- amorphous InGaZnO4, O atom (bonded to 2 In and 1 Ga; 3.53 Å from the defect) at interstitial H (charge -1; as a hydroxyl; nearest metals Ga at 2.6 Å, Zn at 2.6 Å, Zn at 2.8 Å, In at 2.9 Å and In at 3.1 Å): LAK on r2SCAN geometries (remark: such values missed their lab check; a learned potential made the glass; metals trap two of the electrons, and in HSE06 such forms are almost never as stable as charge +1) ¹⁷O NMR quadrupolar coupling parameter C_Q 5.14 MHz